Computed values

Compound, Space group, Functional, Bulk modulus B [GPa]
rhombohedral Th2Fe7, R-3m, DFT-r2SCAN, 116